First-principles data

crystal & space group & case & method & result \\
\hline
Ta$_3$Cr & P4/mmm & - & HSE & lowest optical-branch frequency at the BZ center (negative for an imaginary mode) 91.42 cm-1 \\
HfAuAl & P$\bar{6}$m2 & - & GGA-PBEsol & lowest optical-branch frequency at the BZ center (negative for an imaginary mode) 78.41 cm-1 \\
Cd2HgBe2Se5 & R3m & on the lattice of Cd2HgBe2S5 & GGA-PBEsol & lowest optical-branch frequency at the BZ center (negative for an imaginary mode) -27.19 cm-1 \\
intermetallic CeAg2Cd & Fm-3m & on the lattice of CeAg2In & GGA-PBEsol & lowest optical-branch frequency at the BZ center (negative for an imaginary mode) 74.99 cm-1 \\
Hf$_2$Ge & I4/mcm & - & BEEF-vdW & lowest optical-branch frequency at the BZ center (negative for an imaginary mode) 90.89 cm-1 \\
chalcopyrite CdSnP$_2$ & I$\bar{4}$2d & shear strain of +6.75% between the [001] and [100] directions & MACE-MPA-0 (machine-learned potential) & lowest optical-branch frequency at the BZ center (negative for an imaginary mode) 50.94 cm-1 \\
Sr$_2$SnO$_4$ & Cmce & (100) in-plane biaxial strain of -3% & HSE & lowest optical-branch frequency at the BZ center (negative for an imaginary mode) -50.70 cm-1 \\
TaW4 & R-3m & +1% biaxial strain in the (11-20) plane & PET-OMAD-S (machine-learned potential) & lowest optical-branch frequency at the BZ center (negative for an imaginary mode) 147.9 cm-1 \\
MgIn2HfO6 & R3 & -3% uniaxial strain along [11-20] & r²SCAN & lowest optical-branch frequency at the BZ center (negative for an imaginary mode) 123.6 cm-1 \\
K3PS4 & I-43m & - & GGA-PBEsol & lowest optical-branch frequency at the BZ center (negative for an imaginary mode) 63.09 cm-1; average high-frequency dielectric constant 3.684; polarization-averaged long-wavelength refractive index 1.919; birefringence n$_∥$ − n$_⊥$ relative to the optic axis 0.000 \\
CaTl$_2$I$_4$ & C2/m & - & GGA-PBEsol & lowest optical-branch frequency at the BZ center (negative for an imaginary mode) 23.25 cm-1; average high-frequency dielectric constant 5.007; polarization-averaged long-wavelength refractive index 2.238 \\
InAlN$_2$ & R$\bar{3}$m & (0001) in-plane biaxial strain of +1.2% & r²SCAN & lowest optical-branch frequency at the BZ center (negative for an imaginary mode) 185.2 cm-1 \\